Computed values

r2SCAN+rVV10 run on α-cristobalite SiO2(101) with 4.9 single silanols per nm², band of the O-H stretch of weakly hydrogen-bonded OH bonded to Si (one mode per cell) at the reacting site before the step O-HfCl3* + NH3 → O-HfCl2(NH2)* + HCl (earlier: HfCl4 binds at O-H and loses Cl as HCl), 1.6 nm² cell finished: mean bond length ⟨r⟩ of the stretching bonds = 0.963 angstrom, Cartesian IFC between the bonded atoms in the bond direction = 49.5 eV/Å², length of the H···O hydrogen bond = 2.48 angstrom
HSE06 run on ordered Ga0.25Al0.75P [P-43m, #215], substitutional H on the P site, an ordered alloy finished: (2+/0) level relative to the valence band maximum = 1.04 eV, (2+/0) level's depth below the conduction band minimum = 1.27 eV
r2SCAN on HSE06 geometries run on monoclinic ZrO2 [P21/c], Cl on O's site next to interstitial H, charge +1, spin 1/2, on the O site with 3 Zr at a mean 2.09 Å, about C1 symmetry, nucleus: Zr with 6 O at 2.11 to 2.27 Å and 1 Cl at 2.44 Å, with the most spin (remark: hardly checked against measurements for such a metal; this charge is never the stable one; much of the isotropic part may be the PAW potential's error; the isotropic part is numerically unsure by about 3 MHz; the orbital term is left out, and may be large; the isotropic part lacks core polarization; in a test radical the isotropic part was over 25% off the all-electron value) finished: a_iso(⁹¹Zr) = 70.1 MHz
HSE06 on r2SCAN geometries run on a-GaZnO (Ga:Zn = 1:1), O atom (bonded to 1 Ga and 3 Zn at 1.86 to 2.08 Å), defect-free, quenched sample 6 (remark: such values missed their lab check; a learned potential made the glass) finished: ¹⁷O NMR quadrupolar coupling parameter C_Q = -2.12 MHz
r2SCAN run on InP [F-43m, #216], Mn_In substitutional defect in the In core of a pure-edge Lomer dislocation, Burgers vector 1/2⟨110⟩, line along ⟨110⟩, glide plane (001), core structure: 5/7 ring, one defect per 16.7 Å of line (remark: not checked against measurements; the crystal between the cell's cores is strongly sheared) finished: charge transition level ε(0/-1) in the bulk, relative to the VBM = 0.17 eV
r2SCAN run on Ga at the Σ17 (410) symmetric tilt grain boundary ([001] tilt axis) in fcc Cu, one solute atom per 0.79 nm² (remark: only its sign was checked against measurements) finished: Δ(2γ_int) per solute atom in the Rice-Wang model, solute in the as-cleaved position (negative = embrittling) = -0.29 eV, ΔW_sep (solute at its as-cleaved surface site) = -0.06 J/m²
RPBE run on diffusion of the interstitial N along the coincidence interface of C54 TiSi2(001) with N-terminated wurtzite AlN(000-1), matched at 4:9 surface cells, rotated by 0.1°, AlN strained by 2.5% and 1.9%, with a the shortest axis and c the longest (remark: the same calculation in r2SCAN missed its lab check; an idealized interface) finished: E_seg relative to the same defect in bulk TiSi2 (negative = bound) = -1.99 eV
ωB97M-V//ωB97X-D3(BJ) run on the gas-phase ligand exchange TiH3Cl + AlH3 → TiH4 + AlH2Cl (remark: not checked against measurements) finished: H(products) − H(reactants) at 298 K = 46.5 kJ/mol, reaction free energy ΔG at 100 °C and 1 bar = 47.1 kJ/mol, reaction free energy ΔG at 200 °C and 1 bar = 47.2 kJ/mol, reaction free energy ΔG at 300 °C and 1 bar = 47.4 kJ/mol, reaction free energy ΔG at 400 °C and 1 bar = 47.5 kJ/mol
HSE06 on r2SCAN geometries run on a-InZnO (In:Zn = 2:1), Zn atom (bonded to 4 O at 1.89 to 2.16 Å), defect-free, quenched sample 6 (remark: such values missed their lab check; a learned potential made the glass) finished: ⁶⁷Zn quadrupole coupling constant (C_Q) = 24.2 MHz
PBEsol + Kubo-Greenwood run on Rh [Fm-3m, #225], F randomly substituted for Rh, 5.8 per 100 lattice sites, atoms at rest, averaged over directions (remark: many defects may have changed form on relaxing) finished: residual resistivity ρ_0 = 21.5 μΩ-cm, concentration-normalised residual resistivity of the defects = 3.7 μΩ cm per % of sites
PBEsol run on halite-structure MgO with 1 Hf at Mg sites plus 1 Mg vacancy, 16 formula units per cell, lowest arrangement found, stress-free, space group I4/mmm, pseudocubic axes a ≤ b ≤ c (remark: the same calculation in PBEsol on the r2SCAN+rVV10 structure missed its lab check) finished: high-frequency dielectric constant along a = 3.31, clamped-ion permittivity along the b axis = 3.31, high-frequency dielectric constant along c = 3.31
r2SCAN ΔSCF on r2SCAN+rVV10 geometries run on pristine (101) facet of anatase TiO2, C atom (bonded to 3 H and C) of intact adsorbed acetic acid, coverage 0.86 per nm² finished: binding energy E_b of the carbon 1s level with respect to the vacuum level of the surface without adsorbates (calibrated to one measured line) = 291.15 eV
r2SCAN+rVV10 run on polar Pca2₁ Hf0.5Zr0.5O2 with cation-site fractions of 3.12% Ga and 3.12% P, stress-free, one quasi-random Hf15Zr15GaPO64 cell (remark: not checked against measurements) finished: mean high-frequency relative permittivity = 4.80
ωB97M-V/SMD//B3LYP-D4 with no outer waters run on [Ta(C2H2O3)(OH)4]⁻(aq), distorted octahedral, singlet, ligand bound by 1 alcohol O and 1 carboxyl O; ligand, in any protonation state: glycolate finished: Ta–O(ligand alcohol) Wiberg bond index = 0.81, ligand carboxyl O–Ta Wiberg bond order = 0.42, smallest Wiberg bond order among the Ta–OH bonds = 0.76, max Wiberg BO for Ta–hydroxo bonds = 0.83
HSE06 run on W on Mo's site beside an adatom of H in free-standing monolayer 2H-MoTe2 (remark: the same atoms are lower as another defect; such sites, shapes and spins missed their lab check) finished: μ_spin, net, at charge 0 = 1 μ_B, nearest-neighbour W–Te distance in charge state 0 = 2.71 angstrom, Bader charge of the W atom in charge state 0 = 0.73 e, nearest-neighbour H–Mo distance in charge state 0 = 1.72 angstrom, height of the H atom above the outermost atomic plane (q = 0) = 0.03 angstrom, Bader charge of the H atom in charge state 0 = -0.22 e
HSE06 run on bixbyite-In2O3(001)/a-Al2O3 heterostructure, O atom (bonded to 1 H at 0.98 Å and 2 Al at 1.84 to 1.90 Å; bonded to the added H; 1.7 Å into the amorphous Al2O3 from the interface) at W on In's site with added H (charge +3; spin moment 1 μB; at the interface) in a stack (remark: one small model of the interface; includes a wider rearrangement of the stack) finished: ground-state IAO charge of O = -0.77 e